Simulation summary

Mn3Pd2Ga (space group C2/m) by r²SCAN => atomic volume 15 Å³/atom
FeGaInN4Y (space group Pca21) by r²SCAN => atomic volume 14 Å³/atom